First-principles data

[GGA-PBE] Nb5C4S [R3m]: formation energy = -0.63 eV/atom
[r²SCAN+U] BaLaCr₂O₆ [No. 123]: formation energy = -2.89 eV/atom